Task: estimate the r2SCAN result for B1 Ir4 Mg2 Sc2 (No. 139).
Answer: wavelength (dip in reflectance) 470 nm and reflectance (dip in reflectance) 45 %

Task: estimate the r2SCAN result for Bi2 C1 Sc2 Zr2 (No. 139).
Answer: wavelength (dip in reflectance) 700 nm and reflectance (dip in reflectance) 36 %

Task: estimate the r2SCAN result for Ba2Sr2Zn3Si5 (P-6m2).
Answer: wavelength (dip in reflectance) 500 nm and reflectance (dip in reflectance) 35 %

Task: estimate the r2SCAN result for Au1 Ru1 Zr2 (No. 123).
Answer: wavelength (dip in reflectance) 440 nm and reflectance (dip in reflectance) 42 %

Task: estimate the r2SCAN result for Al2 Hf3 Ir2 Ni1 Zn1 (No. 38).
Answer: wavelength (dip in reflectance) 560 nm and reflectance (dip in reflectance) 49 %

Task: estimate the r2SCAN result for Nb1 Ni2 Zn2 (No. 65).
Answer: wavelength (dip in reflectance) 480 nm and reflectance (dip in reflectance) 51 %

Q: What does r2SCAN give for CaRu2CP (Cmcm)?
A: The wavelength (dip in reflectance) is 580 nm and the reflectance (dip in reflectance) is 43 %.

Q: What does r2SCAN give for Ag1 Mg6 Sn1 (No. 123)?
A: The wavelength (dip in reflectance) is 430 nm and the reflectance (dip in reflectance) is 74 %.

Task: estimate the r2SCAN result for As1 La1 Ni1 (No. 109).
Answer: wavelength (dip in reflectance) 410 nm and reflectance (dip in reflectance) 33 %

Task: estimate the r2SCAN result for Al1 Ir1 Sc1 (No. 189).
Answer: wavelength (dip in reflectance) 510 nm and reflectance (dip in reflectance) 49 %

Task: estimate the r2SCAN result for Ti3 V2 Zn1 (No. 123).
Answer: wavelength (dip in reflectance) 520 nm and reflectance (dip in reflectance) 48 %

Q: What does r2SCAN give for CaPd2P2 (I4/mmm)?
A: The wavelength (dip in reflectance) is 700 nm and the reflectance (dip in reflectance) is 39 %.